First-principles data

Ga1 P1 (No. 186), wurtzite structure, in tension along [0001], other stresses relaxed by HSE06 on r²SCAN geometries (remark: the same calculation in r2SCAN missed its lab check) => tensile σ_ideal (estimated at r2SCAN ε_peak) 16.5 GPa
Al3 Ni1 (No. 62), cementite-type structure, axes c < a < b, in tension along [010], other stresses relaxed by GGA-PBEsol (remark: the same calculation in r2SCAN missed its lab check; in r2SCAN an instability sets in before the peak) => ideal tensile strength (ITS, first local maximum in true stress) 13.9 GPa